First-principles data

Within rev-vdW-DF2//r²SCAN+rVV10, the reaction H(g) + Cl* → HCl(g) (abstraction by a radical) at a surface Ge atom next to Ge on Cl-covered Si(001)-2×1 (2.36 nm² cell) (remark: r2SCAN+rVV10 missed its lab check on barriers) is found to have an activation barrier relative to the adsorbed state of 0.02 eV, a transition-state energy relative to the separated reactants of -0.05 eV, a barrier for the back reaction of the adsorbed products of 1.28 eV and an effective energy barrier including the desorption step (largest climb from any state to any later state) of 0.28 eV. Within r²SCAN+rVV10, the reaction [C4H7O2]* + MoCl5 → Cl* + [C4H7O2]MoCl4 at a full inhibitor layer of butanoic acid (bound by nPrCOOH + NH2* → C4H7O2* + NH3; 4.3 per nm²) on amorphous Si3N4 with 4.3 NH2 and 4.3 NH per nm² (1.16 nm² cell) (remark: not checked against measurements; a structure isn't fully relaxed; from a constrained structure, not a true saddle; its edge-sharing tetrahedra may be unusually reactive; its electronic state is in doubt; one patch of a glass that a learned potential made; other bonds change too; the slab has a lower form) is found to have an activation energy from the adsorbed state of 4.28 eV. Within HSE06-D3(BJ)//r²SCAN+rVV10, the etch step (*O)3SiH + HF(g) + H2O(g) → (*O)3SiF + H2(g) + H2O(g) (HF replacing H, with H2O as the proton's relay) on α-cristobalite SiO2(101) with 4.9 Si-H per nm² (1.63 nm² cell) (remark: r2SCAN+rVV10 missed its lab check on barriers) is found to have an activation barrier relative to the adsorbed reactants of 1.33 eV, a transition-state energy relative to the separated reactants of 0.57 eV and a transition-state energy relative to the adsorbed products of 2.14 eV. The etch step *TiF3 + *F → TiF4(g) (the Ti is an adatom, and takes F from the terrace) on Ti(0001) with 0.8×10¹⁴ F/cm² on its terrace (1.19 nm² supercell) was studied in r²SCAN+rVV10 (remark: not checked against measurements; a higher saddle may lie on the way; r2SCAN+rVV10's magnetism here may be an artefact), where its activation energy equals 0.59 eV, its E$_{TS}$ − E$_{products}$(ads) equals 0.14 eV and its overall activation barrier including product desorption (maximum energy increase from any state to a subsequent one) equals 4.14 eV. Within ωB97M-V//r²SCAN+rVV10, the reaction C3H9OSi* + H2O → C3H10OSi + OH* at a full inhibitor layer of chlorotrimethylsilane (bound by SiMe3Cl + H* → SiC3H9* + HCl; 2.5 per nm²) on amorphous HfO$_2$ with 6.7 OH per 100 Å² of surface (surface cell area 1.19 nm²) (remark: r2SCAN+rVV10 missed its lab check on layers' densities and losses; one patch of a glass that a learned potential made) is found to have an activation energy from the adsorbed state of 1.17 eV, a transition-state energy relative to the separated reactants of 0.15 eV, an adsorbed-product state energy with respect to the isolated reactants of -0.11 eV, a reaction energy between isolated reactants and isolated products of 0.55 eV and a byproduct desorption energy, E$_{des}$ of 0.66 eV. Within r²SCAN+rVV10, the reaction Ge2H6(g) → GeH3* + GeH3* (dissociative adsorption) at the two atoms of the upper terrace's last dimer (bare Si and bare Si) on otherwise H-covered Si(001)-(2×1) with SB steps (rebonded) (4.73 nm² supercell) (remark: this method missed its lab check on barriers) is found to have an activation barrier relative to the adsorbed state of 0.51 eV, a transition-state energy relative to the separated reactants of 0.14 eV and an overall energy barrier (largest rise from any state to a later one) of 0.51 eV. The reaction HfCl4 → HfCl3* + Cl* on clean W(110) (surface cell area 1.13 nm²) was studied in optB88-vdW//r²SCAN+rVV10 (remark: r2SCAN+rVV10 missed its lab check on barriers), where its activation energy from the adsorbed state equals 0.26 eV and its transition-state energy relative to the separated reactants equals -2.44 eV. Within RPBE//r²SCAN+rVV10, the reaction IMe → C5H7N2* + H* (by C-H scission; IMe = 1,3-dimethylimidazol-2-ylidene) on clean Mo(110) (surface cell area 1.12 nm²) (remark: r2SCAN+rVV10 missed its lab check on barriers) is found to have an activation energy from the adsorbed state of 1.09 eV and a transition-state energy relative to the separated reactants of -0.53 eV. The reaction AsH3(g) → AsH2* + H* (dissociative adsorption; AsH2 goes to the Ge adatom and H to the Ge rest atom) at an adatom and the nearest rest atom (bare Ge and bare Ge) on 2×2 adatom structure of clean Ge(111) (1.66 nm² supercell) was studied in r²SCAN+rVV10 (remark: this method missed its lab check on barriers), where its activation barrier relative to the adsorbed state equals 0.35 eV, its transition-state energy relative to the separated reactants equals 0.06 eV, its reverse reaction barrier equals 1.20 eV and its overall energy barrier (largest rise from any state to a later one) equals 0.35 eV. The reaction SiH2Cl* + H* → SiH2* + HCl(g) (elimination from an adsorbed fragment; the group's Cl leaves with the other site's H, and its Si atom bonds to that site) at an atom of a step's edge and a top atom bonded to it (C-SiH2Cl and Si-H) on otherwise H-covered 4H-SiC(0001) with bilayer steps (2.62 nm² cell) was studied in ωB97M-V//r²SCAN+rVV10 with a CCSD(T) cluster correction (remark: not checked against measurements), where its barrier height with respect to the start of the path equals 3.22 eV and its barrier for the back reaction of the adsorbed products equals 0.56 eV. The reaction OH* → O* + H* (decomposition of an adsorbed fragment; the group's H moves to a surface N atom that is three or more bonds from its site, and its O atom bonds to a surface Ga atom that is two bonds from its site) at two bonded surface atoms (Ga-OH and N-H) on otherwise clean GaN(11-20) (1.14 nm² cell) was studied in r²SCAN+rVV10 (remark: this method missed its lab check on barriers), where its activation barrier (from the start of the path) equals 1.40 eV and its reverse barrier height equals 0.12 eV. Within HSE06-D3(BJ)//r²SCAN+rVV10, the reaction O-H* + TiCl4 → O-TiCl3* + HCl (first ligand exchange) on hydroxyl-covered β-Ga$_2$O$_3$(010) surface bearing 5.8 terminal and 5.8 bridging OH groups nm⁻² (1.37 nm² supercell) (remark: r2SCAN+rVV10 missed its lab check on barriers; other bonds change too) is found to have an energy barrier measured from an intermediate of 0.72 eV, a transition-state energy relative to the separated reactants of -1.42 eV, a backward barrier from an intermediate of 0.84 eV and an effective energy barrier including the desorption step (largest climb from any state to any later state) of 1.15 eV. The ligand transfer F* + AlCl(CH3)2 → CH3* + AlFCl(CH3), which hands CH3 to a top Al atom (originally bonded to 2 O and 2 F) on amorphous Al2O3 with 7.2 F per nm² (1.11 nm² cell) was studied in r²SCAN+rVV10 (remark: this method missed its lab check on barriers; a higher saddle may lie on the way; one patch of a glass that a learned potential made; the surface is metastable, as it has a lower form), where its activation barrier relative to the adsorbed state equals 1.02 eV, its transition-state energy relative to the separated reactants equals -0.96 eV, its E$_{TS}$ − E$_{products}$(ads) equals 0.48 eV and its overall activation barrier including product desorption (maximum energy increase from any state to a subsequent one) equals 1.88 eV. Within RPBE//r²SCAN+rVV10, the reaction Ga (second layer) + Si (top layer) → Ga (top layer) + Si (second layer) (direct exchange between the top two layers; the two bonded atoms swap places directly, with no adatom or vacancy to help) on clean Si(001)-2x1 with its in-plane lattice constant changed by +3.0% (2.51 nm² supercell) (remark: not checked against measurements; a bare dimer is flat rather than buckled in some state; a structure isn't fully relaxed; its electronic state is in doubt; on this stretched face a flat dimer may be lower; other bonds change too) is found to have an activation energy of 1.33 eV and a reverse reaction barrier of 1.86 eV. Within rev-vdW-DF2//r²SCAN+rVV10, the reaction O-H* + Ti(OiPr)4 → O-Ti(OiPr)3* + iPrOH (first ligand exchange) on m-ZrO$_2$(001) surface hydroxylated with 7.5 bridge-bonded OH per nm² (1.07 nm² supercell) (remark: r2SCAN+rVV10 missed its lab check on barriers; crowded by its periodic images) is found to have an activation barrier relative to the adsorbed state of 0.14 eV, a transition-state energy relative to the separated reactants of -1.79 eV and a barrier for the back reaction of the adsorbed products of 0.01 eV. The reaction C2H5O* → C2H4O + H* at a full inhibitor layer of ethanol (bound by EtOH → C2H5O* + ½ H2; 5.7 per nm²) on bare Ru(0001) (1.57 nm² cell) was studied in r²SCAN+rVV10 (remark: this method missed its lab check on layers' densities and losses), where its activation barrier equals 0.62 eV, its reaction energy ΔE, products in the adsorbed state equals -0.02 eV, its reaction energy including product desorption equals 1.34 eV and its byproduct desorption energy, E$_{des}$ equals 1.37 eV.